formula & space group & functional & result & experimental value \\
\hline
CsSbO$_{3}$ & R$\bar{3}$ & rev-vdW-DF2 & density 5.30 g/cm3; signed distance to the hull of all other phases (positive above) -16 meV per atom & - \\
YAl4 & Cmmm & r²SCAN & density 3.39 g/cm3; cohesive energy of the solid 3.97 eV atom⁻¹; Fermi-level density of states 0.358 per eV per atom & - \\
BaLa$_{2}$Al$_{2}$Ge$_{2}$ (barium lanthanum aluminum germanide) & Imm2 & r²SCAN & density 5.21 g/cm3; signed distance to the hull of all other phases (positive above) 51 meV per atom; cohesive energy of the solid 4.24 eV atom⁻¹; Fermi-level density of states 0.54 per eV per atom & - \\
thortveitite-type cadmium pyroarsenate & C2/m & r²SCAN & density 5.34 g/cm3; signed distance to the hull of all other phases (positive above) 7 meV per atom; cohesive energy of the solid 3.94 eV atom⁻¹ & - \\
SmTh$_{2}$N$_{2}$F$_{5}$ & P3m1 & r²SCAN & density 8.59 g/cm3; signed distance to the hull of all other phases (positive above) 68 meV per atom & - \\
copper(I) telluride & P$\bar{3}$m1 & r²SCAN & density 7.94 g/cm3; cohesive energy of the solid 3.10 eV atom⁻¹; Fermi-level density of states 0.436 per eV per atom & Cu2Te (hexagonal, P6/mmm): density = 7.41 g/cm³ (calculated density); Cu2Te (phase not stated): cohesive energy = 3.18 eV per atom (heats of formation) \\
CsScO$_{2}$ (cesium scandium oxide) & P6$_{3}$/mmc & r²SCAN+rVV10 & density 5.47 g/cm3; cohesive energy of the solid 5.56 eV atom⁻¹ & - \\
SrCa$_{3}$O$_{4}$ (strontium calcium oxide) & Cmmm & r²SCAN+rVV10 & density 3.89 g/cm3; signed distance to the hull of all other phases (positive above) 29 meV per atom; cohesive energy of the solid 5.69 eV atom⁻¹ & - \\
Li3ScBr6 & C2 & r²SCAN & density 3.61 g/cm3; signed distance to the hull of all other phases (positive above) 21 meV per atom; cohesive energy of the solid 3.49 eV atom⁻¹ & - \\
Tl$_{2}$PdSe$_{2}$ (thallium palladium selenide) & Pbam & r²SCAN+rVV10 & density 8.82 g/cm3; cohesive energy of the solid 3.34 eV atom⁻¹; Fermi-level density of states 0.079 per eV per atom & - \\
niobium dioxide bromide & Ama2 & r²SCAN+rVV10 & density 4.91 g/cm3; signed distance to the hull of all other phases (positive above) -11 meV per atom; cohesive energy of the solid 5.86 eV atom⁻¹ & - \\
InAsO$_{3}$ & R$\bar{3}$ & vdW-DF3-opt2 & density 5.18 g/cm3; signed distance to the hull of all other phases (positive above) 275 meV per atom & - \\
Ca$_{2}$IrGaC$_{6}$ (calcium iridium gallium carbide) & P$\bar{6}$m2 & r²SCAN & density 5.01 g/cm3; cohesive energy of the solid 6.28 eV atom⁻¹; Fermi-level density of states 0.29 per eV per atom & - \\
Ti$_{4}$Nb$_{2}$Ga$_{2}$C$_{5}$ (titanium niobium gallium carbide) & P$\bar{3}$m1 & r²SCAN & density 5.98 g/cm3; signed distance to the hull of all other phases (positive above) 33 meV per atom; cohesive energy of the solid 6.58 eV atom⁻¹; Fermi-level density of states 0.40 per eV per atom & - \\
SrPbGaF$_{7}$ (strontium lead gallium fluoride) & C2/m & r²SCAN & density 5.60 g/cm3; signed distance to the hull of all other phases (positive above) -1 meV per atom; cohesive energy of the solid 4.59 eV atom⁻¹ & - \\
Ruddlesden-Popper SrLa$_{2}$Al$_{2}$O$_{7}$ & - & r²SCAN & density 6.10 g/cm3; signed distance to the hull of all other phases (positive above) 5 meV per atom; cohesive energy of the solid 6.57 eV atom⁻¹ & - \\